* Na5ReO6 (C2/m), neutral Na vacancy (site 1 of 3), 36-atom cell: DFT-PBE mean outward shift of the defect site's first shell of neighbours 0.069 Å, largest shift of a host atom 0.339 Å
* GaAl3N4 (Pm), neutral Ga-on-Al antisite (site 1 of 3), 32-atom cell: DFT-PBEsol mean outward shift of the defect site's first shell of neighbours 0.046 Å, largest shift of a host atom 0.053 Å
* Ba3 Cd1 F8 (Pm, No. 6), neutral V_F (site 6 of 8), cell size N_atoms = 24: DFT-PBEsol mean outward shift of the defect site's first shell of neighbours -0.168 Å, largest shift of a host atom 0.732 Å
* TiMoNi4 (F-43m), neutral Ti vacancy, 24-atom cell: DFT-PBEsol mean outward shift of the defect site's first shell of neighbours -0.038 Å, largest shift of a host atom 0.218 Å
* HfTiW4 (F-43m), neutral Hf-on-W antisite, 24-atom cell: DFT-PBE mean outward shift of the defect site's first shell of neighbours 0.044 Å, largest shift of a host atom 0.053 Å
* TiSnS2Te2 (P3m1), neutral Ti vacancy, 24-atom cell: r²SCAN+D3(BJ) mean outward shift of the defect site's first shell of neighbours 0.028 Å, largest shift of a host atom 0.395 Å
* hexagonal La2O2S (P-3m1), neutral La vacancy, 30-atom cell: DFT-PBEsol mean outward shift of the defect site's first shell of neighbours 0.347 Å, largest shift of a host atom 0.361 Å
* O3 Pb1 S1 (P2_1/m, No. 11), neutral V_O (site 1 of 2), cell size N_atoms = 40: DFT-r2SCAN mean outward shift of the defect site's first shell of neighbours -0.153 Å, largest shift of a host atom 0.173 Å